Calculated properties

| compound | system | theory | remark | result |
|---|---|---|---|---|
| Si–O scission in SiO2 by F⁻(aq) with NH4⁺(aq) (cluster model: Si(OSiH3)3-OSiH3) | explicit solvation by 3 extra waters, 1 molar etchant in preassociated form, associative channel | ωB97M-V/C-PCM//B3LYP-D4 | this method missed its lab check | ΔG of the reactant complex vs. separated reactants (25 °C) 44.4 kJ mol⁻¹; Gibbs free energy change at 25 °C from the separated reactants to transition state 1 (Si-F bond-forming step) 47.8 kJ mol⁻¹; relative Gibbs energy of the intermediate adduct (25 °C, separated reactants taken as zero) 33.9 kJ mol⁻¹; Gibbs energy at 25 °C of the second transition state, where the silicon–oxygen bond breaks, referenced to infinitely separated reactants 83.5 kJ mol⁻¹; Gibbs free energy of the product complex relative to the separated reactants at 25 °C 42.9 kJ mol⁻¹ |
| aqueous cleavage of the Si-O bond of Si-OH at a corner of the cube Si8O12, whose other corners bear H (a cluster model of SiO2) by F⁻ | extra explicit waters: 3, etchant: 1 M, mechanism: associative | LC-ωPBE-D3(BJ)/SMD//B3LYP-D4 | this method missed its lab check | ΔG of the reactant complex vs. separated reactants (25 °C) 22.0 kJ mol⁻¹; Gibbs free energy change at 25 °C from the separated reactants to transition state 1 (Si-F bond-forming step) 54.1 kJ mol⁻¹; relative Gibbs energy of the intermediate adduct (25 °C, separated reactants taken as zero) 30.4 kJ mol⁻¹; Gibbs energy at 25 °C of the second transition state, where the silicon–oxygen bond breaks, referenced to infinitely separated reactants 120.8 kJ mol⁻¹; Gibbs free energy of the product complex relative to the separated reactants at 25 °C 100.5 kJ mol⁻¹ |
| reaction in which ClO⁻ in water oxidizes the silicon–silicon bond of the Si model cluster Si(SiH3)2F-SiH3 | stepwise oxidative pathway, 1 M etchant, 3 added explicit waters | ωB97M-V/C-PCM//B3LYP-D4 | this method missed its lab check | ΔG of the reactant complex vs. separated reactants (25 °C) 27.8 kJ mol⁻¹; relative Gibbs energy of the intermediate adduct (25 °C, separated reactants taken as zero) -2.2 kJ mol⁻¹; Gibbs energy of the second transition state relative to the separated reactants (Si-O forms, Si-Si breaks and O-Cl breaks, 25 °C) 31.0 kJ/mol; Gibbs free energy of the product complex relative to the separated reactants at 25 °C -494.4 kJ mol⁻¹ |
| aqueous cleavage of the Ti-N bond of Ti(OH)3-NHTi(OH)3 (a cluster model of the oxidised surface of a nitride of Ti) by acetic acid | 3 additional explicit water molecules, 1 M etchant, pathway in which the metal first binds the incoming group | r2SCAN-D4/SMD//B3LYP-D4 | this method missed its lab check; includes the metal's uptake of water; the metal may hold too few waters; forms with a further bridge, which can be much lower, were left out | ΔG of the reactant complex vs. separated reactants (25 °C) -44.4 kJ mol⁻¹; Gibbs free energy change at 25 °C from the separated reactants to transition state 1 (Ti-O bond-forming step) -24.6 kJ mol⁻¹; ΔG of the intermediate vs. separated reactants (bond intact, new ligand other than H2O on the metal, 25 °C) -44.0 kJ mol⁻¹; Gibbs free energy of the product complex relative to the separated reactants at 25 °C -103.6 kJ mol⁻¹ |
| cleavage of the Si–Ge bond by aqueous F⁻ in the SiH2(GeH3)-GeH3 cluster model of SiGe | extra explicit waters: 6, etchant: 1 M, mechanism: associative | ωB97M-V/C-PCM//B3LYP-D4 | this method missed its lab check | ΔG of the reactant complex vs. separated reactants (25 °C) 33.4 kJ mol⁻¹; Gibbs free energy change at 25 °C from the separated reactants to transition state 1 (Si-F bond-forming step) 47.7 kJ mol⁻¹; free energy of intermediate 1 (adduct) at 25 °C with respect to the separated reactants 40.0 kJ mol⁻¹; ΔG(separated reactants → Int2) at 25 °C, with the bond cleaved and a new substituent on the central atom 59.0 kJ mol⁻¹; free energy of the third intermediate, with the bond cleaved and a new group attached to the centre, with respect to the isolated reactants at 25 °C 58.2 kJ mol⁻¹; fourth transition-state free energy with respect to infinitely separated reactants (hydrogen transfer, 25 °C) 65.3 kJ mol⁻¹ |
| aqueous cleavage of the Ga-N bond of GaF2(H2O)-NHGa(OH)2(H2O) (a cluster model of GaN) by H2O2 (keeping its O-O bond) | 3 additional explicit water molecules, 1 M etchant, pathway in which the metal first binds the incoming group | ωB97M-V/C-PCM//B3LYP-D4 | this method missed its lab check; includes the metal's uptake of water; the metal may hold too few waters; forms with a further bridge, which can be much lower, were left out | ΔG of the reactant complex vs. separated reactants (25 °C) -12.3 kJ mol⁻¹; Gibbs energy of the first transition state relative to the separated reactants (2 Ga-O bonds form and H transfer, 25 °C) 19.4 kJ/mol; ΔG of the intermediate vs. separated reactants (bond intact, new ligand other than H2O on the metal, 25 °C) 3.1 kJ mol⁻¹; Gibbs energy at 25 °C of the second transition state, where the gallium–nitrogen bond breaks, referenced to infinitely separated reactants 58.5 kJ mol⁻¹; Gibbs free energy of the product complex relative to the separated reactants at 25 °C -20.7 kJ mol⁻¹ |
| cleavage of the Si–Ge bond by aqueous F⁻ in the Si(GeH3)(OH)2-GeH3 cluster model of SiGe | extra explicit waters: 4, etchant: 1 M, mechanism: associative | ωB97M-V/C-PCM//B3LYP-D4 | this method missed its lab check | ΔG of the reactant complex vs. separated reactants (25 °C) 7.1 kJ mol⁻¹; Gibbs free energy change at 25 °C from the separated reactants to transition state 1 (Si-F bond-forming step) 23.6 kJ mol⁻¹; free energy of intermediate 1 (adduct) at 25 °C with respect to the separated reactants 8.7 kJ mol⁻¹; Gibbs energy at 25 °C of the second transition state, where the silicon–germanium bond breaks, referenced to infinitely separated reactants 12.2 kJ mol⁻¹; ΔG(separated reactants → Int2) at 25 °C, with the bond cleaved and a new substituent on the central atom -8.3 kJ mol⁻¹; Gibbs free energy of TS3 (H transfer) relative to the separated reactants at 25 °C 3.9 kJ mol⁻¹ |
| Si–F bond-breaking reaction of Si(OH)3-F with water in the aqueous phase | +6 explicit H2O, pure H2O, associative | PBE0-D3(BJ)/SMD//B3LYP-D4 | this method missed its lab check | ΔG of the reactant complex vs. separated reactants (25 °C) -4.6 kJ mol⁻¹; Gibbs free energy change at 25 °C from the separated reactants to transition state 1 (Si-O bond-forming step) 35.5 kJ mol⁻¹; free energy of intermediate 1 (adduct) at 25 °C with respect to the separated reactants 28.1 kJ mol⁻¹; G(INT2, adduct) − G(separated reactants) at 25 °C 40.5 kJ mol⁻¹; ΔG‡ for Si-F bond cleavage via TS3 measured from the separated reactants at 25 °C 60.4 kJ mol⁻¹; Gibbs free energy of the product complex relative to the separated reactants at 25 °C 12.1 kJ mol⁻¹ |
| aqueous-phase rupture of the Si–O linkage by HF in titanium silicate modeled as the cluster SiF3-OTi(OH)3 | extra explicit waters: 3, etchant: 1 M, mechanism: associative | ωB97M-V/SMD//B3LYP-D4 | this method missed its lab check; includes the metal's uptake of water; the metal may hold too few waters; forms with a further bridge, which can be much lower, were left out | ΔG of the reactant complex vs. separated reactants (25 °C) 3.6 kJ mol⁻¹; Gibbs free energy change at 25 °C from the separated reactants to transition state 1 (Si-F bond-forming step) 12.3 kJ mol⁻¹; free energy of intermediate 1 (adduct) at 25 °C with respect to the separated reactants -24.8 kJ mol⁻¹; TS2 free energy vs. free reactants (2 H transfers, 25 °C) 21.8 kJ mol⁻¹; G(INT2, adduct) − G(separated reactants) at 25 °C -4.3 kJ mol⁻¹; free energy of the Si–O bond-forming transition state TS3 relative to the isolated reactants at 25 °C 2.3 kJ mol⁻¹ |
| aqueous cleavage of the Si-H bond of Si-H on the dimer of a nine-atom cage cut from Si(100) and capped with H (a cluster model of silicon) by NH2O⁻ | extra explicit waters: 3, etchant: 1 M, mechanism: associative | ωB97M-V/C-PCM//B3LYP-D4 | this method missed its lab check | ΔG of the reactant complex vs. separated reactants (25 °C) 33.8 kJ mol⁻¹; Gibbs free energy change at 25 °C from the separated reactants to transition state 1 (Si-O bond-forming step) 25.0 kJ mol⁻¹; relative Gibbs energy of the intermediate adduct (25 °C, separated reactants taken as zero) 5.6 kJ mol⁻¹; Gibbs energy change from the separated reactants to transition state 2 (Si–H bond scission accompanied by hydrogen transfer) at 25 °C 67.9 kJ mol⁻¹; Gibbs free energy of the product complex relative to the separated reactants at 25 °C -58.6 kJ mol⁻¹ |
| Si-O bond cleavage in Si(OH)F2-OH by H2PO4⁻ in aqueous solution | extra explicit waters: 3, etchant: 1 M, mechanism: associative | PBE0-D3(BJ)/SMD//B3LYP-D4 | this method missed its lab check | ΔG of the reactant complex vs. separated reactants (25 °C) -18.8 kJ mol⁻¹; Gibbs free energy change at 25 °C from the separated reactants to transition state 1 (Si-O bond-forming step) 7.4 kJ mol⁻¹; free energy of intermediate 1 (adduct) at 25 °C with respect to the separated reactants -7.5 kJ mol⁻¹; Gibbs free energy of the second transition state (H transfer) relative to the separated reactants at 25 °C 17.6 kJ mol⁻¹; G(INT2, adduct) − G(separated reactants) at 25 °C 18.8 kJ mol⁻¹; ΔG‡ for Si-O bond cleavage via TS3 measured from the separated reactants at 25 °C 27.6 kJ mol⁻¹ |
| aqueous-phase Si–C bond cleavage by H2O in Si(OH)3-CH2SiH3 (SiC or SiCO cluster model) | +6 explicit H2O, pure H2O, associative | PBE0-D3(BJ)/SMD//B3LYP-D4 | this method missed its lab check | ΔG of the reactant complex vs. separated reactants (25 °C) 1.3 kJ mol⁻¹; relative Gibbs energy of the intermediate adduct (25 °C, separated reactants taken as zero) 64.4 kJ mol⁻¹; free energy of the second transition state (Si–C bond breaking, 2 hydrogen transfers) with respect to the isolated reactants at 25 °C 166.2 kJ mol⁻¹; Gibbs free energy of the product complex relative to the separated reactants at 25 °C -68.6 kJ mol⁻¹ |